Simulation summary

r2SCAN predicts that WB6O12 [R-3] has a density of 2.91 g/cm³ and a cohesive energy of 6.61 eV/atom. r²SCAN+rVV10 gives diindium pentatelluride (In<sub>2</sub>Te<sub>5</sub>) [I4/m] a density of 5.95 g/cm³, an energy above competing phases of -10 meV/atom and a cohesive energy of 2.83 eV/atom. r2SCAN gives Ca2BeZn3P4 [C2/m] a density of 3.72 g/cm³, an energy above competing phases of 13 meV/atom and a cohesive energy of 3.43 eV/atom. r2SCAN gives Os3Te2Se6 [R-3] a density of 8.96 g/cm³, an energy above competing phases of 94 meV/atom, a cohesive energy of 4.13 eV/atom and a states at Fermi level of 0.50 per eV per atom. r2SCAN gives Ti<sub>10</sub>O<sub>19</sub> [P-1] a density of 4.27 g/cm³, an energy above competing phases of 5 meV/atom, a cohesive energy of 6.77 eV/atom and a states at Fermi level of 0.24 per eV per atom. When Ti10O19 (phase not stated) is measured, the cohesive energy is 6.5508 eV per atom (0 K). r2SCAN predicts that LiInSeS [Pmc21] has a density of 3.92 g/cm³, an energy above competing phases of 0 meV/atom and a cohesive energy of 3.46 eV/atom. r2SCAN predicts that TaFeRuAl [F-43m] has a density of 11.11 g/cm³, an energy above competing phases of 32 meV/atom and a cohesive energy of 6.14 eV/atom. r2SCAN predicts that LiTa<sub>3</sub>Os<sub>4</sub> [I4<sub>1</sub>/amd] has a density of 17.88 g/cm³, an energy above competing phases of 25 meV/atom, a cohesive energy of 7.61 eV/atom and a states at Fermi level of 0.12 per eV per atom. r2SCAN predicts that Sc<sub>2</sub>NiRu [Fm-3m] has a density of 6.51 g/cm³, an energy above competing phases of 6 meV/atom, a cohesive energy of 5.33 eV/atom and a states at Fermi level of 0.33 per eV per atom. r2SCAN predicts that Ni<sub>9</sub>Rh<sub>2</sub>O<sub>13</sub> [C2/m] has a density of 6.62 g/cm³, an energy above competing phases of 110 meV/atom, a cohesive energy of 4.74 eV/atom and a states at Fermi level of 0.25 per eV per atom. r2SCAN gives RbBe2Al7V2O18 [R-3m] a density of 3.53 g/cm³ and a cohesive energy of 6.14 eV/atom. r²SCAN+rVV10 gives OsSbS [Pbca] a density of 10.45 g/cm³ and a cohesive energy of 5.16 eV/atom. In experiments on OsSbS (arsenopyrite type, P21/c), the density is 10.35 g/cm³ (298 K, X-ray density). r2SCAN predicts that TiB2O5 [Pbcn] has a density of 2.98 g/cm³, an energy above competing phases of 11 meV/atom and a cohesive energy of 6.74 eV/atom. r2SCAN gives BiPdZr<sub>8</sub>As<sub>3</sub>Te<sub>8</sub> [R-3m] a density of 7.00 g/cm³, a cohesive energy of 4.77 eV/atom and a states at Fermi level of 0.55 per eV per atom. r²SCAN+rVV10 predicts that Li3CuO3 [P42/mnm] has a density of 3.33 g/cm³, an energy above competing phases of -33 meV/atom and a cohesive energy of 4.15 eV/atom. As measured, Li3CuO3 (P42/mnm) has a density of 3.17 g/cm³ (Li3AuO3 type, powder). r2SCAN gives TaW<sub>2</sub>Pt [P4/nmm] a density of 18.97 g/cm³, a cohesive energy of 7.72 eV/atom and a states at Fermi level of 0.305 per eV per atom.